Calculated properties

1. orthorhombic ordered Al0.5In0.5Sc [Pmmm, no. 47], in the MgSc2In lattice: r2SCAN meta-GGA mean nearest-neighbour (NN) spacing 3.127 Å, average nearest-neighbor distance at the 12-coordinate Al site 3.160 Å
2. NbRhSn half-Heusler: QSGW calculated Eg (direct) 1.556 eV
3. rhombohedral MgCN2 [R-3m, no. 166]: DFT (PBEsol) orientation-averaged phonon thermal conductivity at 300 K 23.97 W/(m·K), basal-plane (⊥ c) lattice thermal conductivity at T = 300 K 22.63 W/(m·K), lattice thermal conductivity in the c direction at 300 K 26.65 W/(m·K), average κL at 300 K (isotopically pure) 24.71 W/(m·K)
4. orthorhombic ordered Si0.5Ge0.125Sn0.375 [Pmm2, no. 25], external pressure of 2 GPa: HSE06 hybrid DFT calculated Eg (direct) 0.499 eV
5. tetragonal AgCu2Br4 [I-4, no. 82]: GFN1-xTB (tight binding) density of states within about 0.2 eV of the Fermi energy 2.053 states/eV per atom, Hill-averaged shear modulus GH 5.41 GPa, VRH Young's modulus 14.28 GPa, elastic stiffness coefficient c11 17.43 GPa, elastic stiffness coefficient c12 11.27 GPa, elastic stiffness coefficient c13 10.81 GPa
6. tetragonal Ga4PAs2Sb [P-42m, no. 111]: r2SCAN meta-GGA lowest optical phonon frequency at Γ (imaginary shown as negative) 75.33 cm-1, orientation-averaged phonon thermal conductivity at 300 K 27.88 W/(m·K), basal-plane (⊥ c) lattice thermal conductivity at T = 300 K 27.08 W/(m·K), lattice thermal conductivity in the c direction at 300 K 29.46 W/(m·K), average κL at 300 K (isotopically pure) 28.41 W/(m·K)
7. cubic AuNiIn [F-43m, no. 216], in the AuAgIn lattice: LDA+SOC density of states within about 0.2 eV of the Fermi energy 0.845 states/eV per atom, maximum spin magnetic moment on a single atom 0.000 μ_B
8. monoclinic Cs2Al2As2S [C2/m, no. 12], external pressure of 6 GPa: r2SCAN meta-GGA (remark: without LO-TO splitting) top zone-centre optical mode 483 cm-1
9. CaO: PBEsol0 calculated Eg (direct) 6.389 eV [measured: smallest direct gap = 6.88 eV (NaCl structure, 2 K, at X)]
10. monoclinic Pb5S2SeTe2 [C2/m, no. 12]: MACE-MPA-0 (machine-learned potential) B0 41 GPa
11. tetragonal Mo2RhNi [I4/mmm, no. 139]: optPBE-vdW volume per atom 14.1 Å³ per atom
12. trigonal Zn2Hg2Se3Te [P3m1, no. 156], in the Cd2Hg2Se3Te lattice: DFT (PBEsol) lowest optical phonon frequency at Γ (imaginary shown as negative) 24.73 cm-1
13. BeCd2Hg3Te6 [P3m1]: TASK electron band mass 0.07 mₑ
14. trigonal ZrVI6 [P-31m, no. 162]: mBJ (remark: not the ground state) mh* (harmonic average over directions) 1.583 mₑ, maximum spin magnetic moment on a single atom 2.468 μ_B
15. tetragonal NiPt2Rh [P4/mmm, no. 123]: r2SCAN meta-GGA net magnetization 0.45 μ_B/atom
16. rhombohedral MgHg2Zn2Te5 [R3m, no. 160], in the CdHg2Zn2Te5 lattice: DD-r2SCANH+SOC calculated Eg (direct) 0.871 eV
17. AgIn2AlF6 [Fm-3m]: DFT-LDA elastic stiffness coefficient c11 115.6 GPa, elastic stiffness coefficient c12 56.55 GPa, elastic stiffness coefficient c44 -12.04 GPa, ω_max(Γ) of the simulation cell 602.5 cm-1
18. orthorhombic ScTaN2O [Fmm2, no. 42]: MACE-MPA-0 (machine-learned potential) formation energy -1.80 eV/atom
19. tetragonal Ta2WAl [P4/mmm, no. 123]: DFT (PBEsol) lowest optical phonon frequency at Γ (imaginary shown as negative) 119.0 cm-1, phonon resistivity ρph perpendicular to c at T = 300 K 21.15 μΩ·cm, phonon contribution to the c-axis resistivity at 300 K 34.36 μΩ·cm, EPC constant λ 0.304, mean free path of electrons at 300 K 6.993 nm
20. alpha-As2Te3, (001) biaxial strain, ε = +1%: HSE06+D3 lowest optical phonon frequency at Γ (imaginary shown as negative) 38.05 cm-1
21. CaZr2Ir2 [I4/mmm], -3% biaxial strain in the (001) plane: HSE06 hybrid DFT calculated energy band gap 0.00 eV
22. monoclinic VPb2I6 [C2/m, no. 12]: N12 electron band mass 1.68 mₑ
23. trigonal Be2SrAs2 [P-3m1, no. 164]: r2SCAN meta-GGA mh* (harmonic average over directions) 0.235 mₑ
24. trigonal TaWV2S8 [P3m1, no. 156]: HSE06+D3(BJ) net magnetization 0.24 μ_B/atom
25. tetragonal InSi5 [P4/mmm, no. 123]: BEEF-vdW formation energy 0.50 eV/atom
26. tetragonal CsClF [I4/mmm, no. 139]: DFT (PBEsol) B0 20 GPa
27. rhombohedral Mg3In2O6 [R3m, no. 160]: r2SCAN+D3(BJ)-ATM electron band mass 0.36 mₑ
28. Cs2AuAs [Cmcm], +1.5% biaxial strain in the (001) plane: r2SCAN meta-GGA d_max from Au to its first coordination shell 2.505 Å, out-of-plane strain ε⊥ for the (001) orientation -1.508 %
29. monoclinic Cd3Ga3As3SeS2 [Cm, no. 8]: r2SCAN meta-GGA formation energy -0.61 eV/atom
30. rhombohedral LiAlSn2O6 [R3, no. 146]: SevenNet-0+D3(BJ) (machine-learned potential) B0 138 GPa
31. tetragonal WNbSi2 [P4mm, no. 99]: PET-OMAD-S (machine-learned potential) elastic stiffness coefficient c44 112.6 GPa, Hill-averaged Poisson ratio 0.285, vL (polycrystal) 5.860 km/s, polycrystalline transverse sound velocity 3.211 km/s, θD from the mean sound velocity 435.7 K
32. TaWMo2P4 [Amm2]: PET-OMat-S (machine-learned potential) volume per atom 14.9 Å³ per atom